GeMoSi in Pmn21, no. 31, point defect Vac_Ge^× (10-fold site), 24-atom supercell, elemental reference states by DFT-PBE -> E_f 3.25 eV
Al2As2GaP in P3m1, no. 156, point defect Al_As^× (next to 1 Al and 3 Ga), 24-atom supercell, elemental reference states by r²SCAN+D3(BJ) (remark: doubtful: it includes the strain energy of another functional's geometry) -> E_f 3.01 eV
B2 RhSc in Pm-3m, no. 221, point defect Vac_Rh^×, 32-atom cell, Rh-rich growth conditions by MACE-MPA-0 (machine-learned potential) -> E_f 2.36 eV
CGeSi2 in P3m1, no. 156, point defect F_i^×, 36-atom supercell, elemental reference states by DFT (LDA) (remark: doubtful: it includes the strain energy of another functional's geometry) -> E_f -3.15 eV
GeSi14Sn in P-42m, no. 111, point defect Vac_Si^× (site 1 of 5), 32-atom supercell, elemental reference states by MACE-MPA-0 (machine-learned potential) -> E_f 2.31 eV
tetragonal OSZr in P4/nmm, no. 129, point defect Li_i^×, 24-atom supercell, elemental reference states by DFT-PBE -> E_f 1.58 eV
C5Si4Ta in P3m1, no. 156, point defect Vac_Si^× (site 2 of 4), 40-atom supercell, elemental reference states by DFT-r2SCAN -> E_f 5.35 eV
GeSi11 in Cm, no. 8, point defect Vac_Si^× (site 9 of 11), 36-atom cell, Si-rich growth conditions by DFT-PBEsol (remark: doubtful) -> E_f 3.18 eV